At the HSE06 level, the point defect Au$_\text{i}$ in monoclinic As$_{2}$Se$_{3}$ (P2$_{1}$/c) shows a distance from the Au atom to its nearest neighbour, Se (charge +3) of 2.52 Å, a distance from the Au atom to its nearest neighbour, As (charge +1) of 2.43 Å and a distance from the Au atom to its nearest neighbour, As (charge -1) of 2.44 Å.